{"compound": "PdLu", "space_group": "#221", "system": "on the lattice of ScPd", "method": "DFT-PBEsol", "density of states within about 0.2 eV of the Fermi level [states/eV per atom]": 0.510, "mean Fermi velocity [10⁵ m/s]": 8.183}
{"compound": "AlCo2Si2", "space_group": "#164", "method": "DFT (LDA)", "density of states within about 0.2 eV of the Fermi level [states/eV per atom]": 0.280}
{"compound": "Au2BaSi2", "space_group": "#139", "method": "vdW-DF2", "density of states within about 0.2 eV of the Fermi level [states/eV per atom]": 0.432, "shear modulus (Hill average) [GPa]": 18.86, "Young's modulus (Hill average) [GPa]": 51.01, "elastic constant C11 [GPa]": 64.45, "elastic constant C12 [GPa]": 52.73, "elastic constant C13 [GPa]": 49.07}
{"compound": "Mo2TiHfN4", "space_group": "#10", "method": "rMS-RPBEl", "density of states within about 0.2 eV of the Fermi level [states/eV per atom]": 0.309}
{"compound": "Cr2RhAu5", "space_group": "I4/mmm", "method": "DFT-r2SCAN", "density of states within about 0.2 eV of the Fermi level [states/eV per atom]": 0.553, "spin polarisation near the Fermi level [%]": 71.05, "largest spin moment on one atom [μB]": 3.878}
{"compound": "SrAg2P", "space_group": "I-4m2", "method": "DFT-r2SCAN", "density of states within about 0.2 eV of the Fermi level [states/eV per atom]": 0.535, "mean Fermi velocity [10⁵ m/s]": 3.723, "Drude plasma energy (mean over directions) [eV]": 3.161, "Drude plasma energy (in the basal plane) [eV]": 2.755, "Drude plasma energy (along c) [eV]": 3.847, "resistivity times mean free path, ρλ (mean over directions) [10⁻¹⁶ Ω m²]": 20.24}
{"compound": "ScZr3", "space_group": "P4/mmm", "method": "r2SCAN-L", "density of states within about 0.2 eV of the Fermi level [states/eV per atom]": 1.530, "mean Fermi velocity [10⁵ m/s]": 2.393}
{"compound": "Li3RuLa2", "space_group": "#166", "method": "SCAN+rVV10", "density of states within about 0.2 eV of the Fermi level [states/eV per atom]": 0.492}
{"compound": "Zr6C2B", "space_group": "P-31m", "system": "on the lattice of Zr6C2N", "method": "HSE12s", "density of states within about 0.2 eV of the Fermi level [states/eV per atom]": 0.497}
{"compound": "GaTi6Si", "space_group": "#200", "method": "SG4", "density of states within about 0.2 eV of the Fermi level [states/eV per atom]": 1.369}
{"compound": "GaGeSi6", "space_group": "R3", "method": "vdW-DF", "density of states within about 0.2 eV of the Fermi level [states/eV per atom]": 0.189}
{"compound": "GeSiCSn", "space_group": "#156", "system": "at 15 GPa", "method": "DFT-PBEsol", "density of states within about 0.2 eV of the Fermi level [states/eV per atom]": 0.073}
{"compound": "SnAgNiPd", "space_group": "#119", "method": "HSEsol", "density of states within about 0.2 eV of the Fermi level [states/eV per atom]": 0.340, "mean Fermi velocity [10⁵ m/s]": 10.49}
{"compound": "ZnCuPtSr", "space_group": "#160", "system": "+2.4% uniaxial strain along [1-100]", "method": "SG4", "density of states within about 0.2 eV of the Fermi level [states/eV per atom]": 0.399, "mean Fermi velocity [10⁵ m/s]": 6.137, "energy relative to the unstrained cell [meV/atom]": 3.899, "uniaxial stress, positive in tension [GPa]": 2.429}
{"compound": "Zn3Hg2Pt", "space_group": "#123", "method": "HISS", "density of states within about 0.2 eV of the Fermi level [states/eV per atom]": 0.232}
{"compound": "ScHfW4", "space_group": "F-43m", "method": "DFT-PBEsol", "density of states within about 0.2 eV of the Fermi level [states/eV per atom]": 0.643, "shear modulus (Hill average) [GPa]": 85.37, "Young's modulus (Hill average) [GPa]": 226.3, "elastic constant C11 [GPa]": 308.1, "elastic constant C12 [GPa]": 169.8, "elastic constant C44 [GPa]": 98.29}
{"compound": "1T-titanium diselenide", "space_group": "#164", "system": "-1.2% uniaxial strain along [1-100]", "method": "HSE12s", "density of states within about 0.2 eV of the Fermi level [states/eV per atom]": 0.096}
{"compound": "Fe2GaGe", "space_group": "Fm-3m", "method": "DFT (LDA)", "density of states within about 0.2 eV of the Fermi level [states/eV per atom]": 0.962, "mean Fermi velocity [10⁵ m/s]": 2.756}
{"compound": "ZnPt2Si2", "space_group": "C2/m", "system": "on the lattice of MgPt2Si2", "method": "SOGGA11", "density of states within about 0.2 eV of the Fermi level [states/eV per atom]": 0.344}
{"compound": "Ir3Rh", "space_group": "#65", "method": "BEEF-vdW", "density of states within about 0.2 eV of the Fermi level [states/eV per atom]": 1.146, "mean Fermi velocity [10⁵ m/s]": 5.561}
{"compound": "Au3CuAg2", "space_group": "C2/m", "system": "+3% uniaxial strain along [010], other dimensions held", "method": "r2SCAN+SOC", "density of states within about 0.2 eV of the Fermi level [states/eV per atom]": 0.274}
{"compound": "InTi3", "space_group": "#221", "method": "DFT (LDA)", "density of states within about 0.2 eV of the Fermi level [states/eV per atom]": 0.985}
{"compound": "WRu", "space_group": "Pmma", "method": "DFT-PBEsol", "density of states within about 0.2 eV of the Fermi level [states/eV per atom]": 1.056, "mean Fermi velocity [10⁵ m/s]": 3.775}
{"compound": "Cu2VMoGe4", "space_group": "#99", "method": "HSE12", "density of states within about 0.2 eV of the Fermi level [states/eV per atom]": 0.234}
{"compound": "PdCu5", "space_group": "P-62m", "method": "BEEF-vdW", "density of states within about 0.2 eV of the Fermi level [states/eV per atom]": 0.345}
{"compound": "YB2C2", "space_group": "#127", "system": "on the lattice of LaB2C2", "method": "MS-B86bl", "density of states within about 0.2 eV of the Fermi level [states/eV per atom]": 0.201}
{"compound": "NiVSi", "space_group": "#74", "system": "on the lattice of NbNiSi", "method": "DFT (LDA)", "density of states within about 0.2 eV of the Fermi level [states/eV per atom]": 0.940}
{"compound": "Co3Ni", "space_group": "#47", "method": "DFT-PBEsol", "density of states within about 0.2 eV of the Fermi level [states/eV per atom]": 1.097, "mean Fermi velocity [10⁵ m/s]": 2.899, "spin polarisation near the Fermi level [%]": -72.88, "shear modulus (Hill average) [GPa]": 111.8, "Young's modulus (Hill average) [GPa]": 290.4, "largest spin moment on one atom [μB]": 1.679}
{"compound": "AuK2Br2Cl2", "space_group": "#65", "system": "-1% biaxial strain in the (001) plane", "method": "DFT-HSE06", "density of states within about 0.2 eV of the Fermi level [states/eV per atom]": 0.410, "energy relative to the unstrained cell [meV/atom]": 0.498, "mean in-plane stress, positive in tension [GPa]": -0.310}
{"compound": "WRu2Pd", "space_group": "P4/mmm", "method": "MS2", "density of states within about 0.2 eV of the Fermi level [states/eV per atom]": 0.456, "mean Fermi velocity [10⁵ m/s]": 5.575}
{"compound": "YLa2Al", "space_group": "#123", "system": "on the lattice of MgLa2Y", "method": "DFT-PBEsol", "density of states within about 0.2 eV of the Fermi level [states/eV per atom]": 1.506, "mean Fermi velocity [10⁵ m/s]": 2.603}
{"compound": "PdPt3Te4", "space_group": "C2/m", "method": "HSE03", "density of states within about 0.2 eV of the Fermi level [states/eV per atom]": 0.437}